{"formula": "triclinic C16H12N3O4Re", "sg": "#2", "xc": "r2SCAN+rVV10", "energy separation between the two highest valence bands [eV]": 0.00}
{"formula": "tetragonal Ce1 Li2 N1 P1", "sg": "#140", "xc": "DFT (r2SCAN)", "energy separation between the two highest valence bands [eV]": 0.01}
{"formula": "Sb2O3", "sg": "Fd-3m", "xc": "r2SCAN+rVV10", "energy separation between the two highest valence bands [eV]": 0.00}
{"formula": "C11H12Cl3N2O2PS", "sg": "P-1", "xc": "r2SCAN+rVV10", "energy separation between the two highest valence bands [eV]": 0.15}
{"formula": "GaPaMoO6", "sg": "P42nm", "xc": "DFT (r2SCAN)", "energy separation between the two highest valence bands [eV]": 0.31}
{"formula": "triclinic C32H37BrO5", "sg": "#1", "xc": "r2SCAN+rVV10", "energy separation between the two highest valence bands [eV]": 0.10}
{"formula": "tetragonal As1 H1 Na2", "sg": "#107", "xc": "DFT (r2SCAN)", "energy separation between the two highest valence bands [eV]": 0.00}
{"formula": "cubic Li3 S4 Ti1 Tl1", "sg": "#215", "xc": "r2SCAN+rVV10", "energy separation between the two highest valence bands [eV]": 0.00}
{"formula": "orthorhombic Br3 Rb1 Tl2", "sg": "#71", "xc": "r2SCAN+rVV10", "energy separation between the two highest valence bands [eV]": 0.33}
{"formula": "InAsO4", "sg": "I41/amd", "xc": "DFT (r2SCAN)", "energy separation between the two highest valence bands [eV]": 0.05}
{"formula": "Ba2DyTaO6", "sg": "Fm-3m", "xc": "DFT (r2SCAN)", "energy separation between the two highest valence bands [eV]": 0.00}
{"formula": "monoclinic O5 Pa1 Rb1 Ti1", "sg": "#15", "xc": "DFT (r2SCAN)", "energy separation between the two highest valence bands [eV]": 0.26}
{"formula": "Rb6O(AsO4)Cl", "sg": "F-43m", "xc": "r2SCAN+rVV10", "energy separation between the two highest valence bands [eV]": 0.00}
{"formula": "trigonal Br6 Ca1 Cs1 Tl1", "sg": "#149", "xc": "r2SCAN+rVV10", "energy separation between the two highest valence bands [eV]": 0.00}
{"formula": "Ba2InV3O11", "sg": "P21/c", "xc": "DFT (r2SCAN)", "energy separation between the two highest valence bands [eV]": 0.00}
{"formula": "monoclinic C4H8N12O6", "sg": "#14", "xc": "r2SCAN+rVV10", "energy separation between the two highest valence bands [eV]": 0.07}
{"formula": "Ba3SnAs4", "sg": "Pnma", "xc": "r2SCAN+rVV10", "energy separation between the two highest valence bands [eV]": 0.00}
{"formula": "C13H15O4P", "sg": "P21", "xc": "r2SCAN+rVV10", "energy separation between the two highest valence bands [eV]": 0.00}
{"formula": "LaCrO4Cl", "sg": "C2/m", "xc": "DFT (r2SCAN)", "energy separation between the two highest valence bands [eV]": 0.27}
{"formula": "cubic Cs2TiI6", "xc": "r2SCAN+rVV10", "energy separation between the two highest valence bands [eV]": 0.00}
{"formula": "LiYSe2", "sg": "R-3m", "xc": "DFT (r2SCAN)", "energy separation between the two highest valence bands [eV]": 0.04}
{"formula": "rhombohedral Ag1 O1 S1 Y1", "sg": "#166", "xc": "DFT (r2SCAN)", "energy separation between the two highest valence bands [eV]": 0.00}
{"formula": "C10H14N2O6S2", "sg": "P21/c", "xc": "r2SCAN+rVV10", "energy separation between the two highest valence bands [eV]": 0.08}
{"formula": "orthorhombic B12 Mg1 Si2", "sg": "#62", "xc": "DFT (r2SCAN)", "energy separation between the two highest valence bands [eV]": 0.00}